Simulation summary

With r2SCAN+SOC, we obtain for holes in SrS2O7 (P-1) (remark: The holes are so heavy that they may hop rather than move in bands, which the calculation assumes) a highest power factor over relaxation time (600 K) of 3.3 ×10¹⁰ W/(m K² s) and a highest power factor over relaxation time (900 K) of 2.8 ×10¹⁰ W/(m K² s).
Calculations on Fe5Co3 (Immm, orthorhombic) with r2SCAN+SOC yield a magnetic anisotropy constant of 0.030 MJ/m³ and a magnetic anisotropy energy of 0.0022 meV per magnetic atom.
Calculations on β-gallium(II) telluride with r2SCAN+SOC (remark: The undoped crystal's own electrons and holes change the coefficient by 10 μV/K or more up to 10¹⁸ per cm³ at 600 K and up to 10¹⁹ at 900 K, and the second set's often at heavier doping and lower temperature too. Those values hang on the gap, and on giving electrons and holes the same relaxation time. r2SCAN usually makes a gap too narrow. HSE06 gives these bands a gap of 0.78 eV) yield a undoped Seebeck coefficient (900 K) of -62 μV/K.
Calculations on rock-salt SmS (Fm-3m) (4f electrons in the valence) with r2SCAN+U yield a net magnetic moment of 3.00 μB per atom.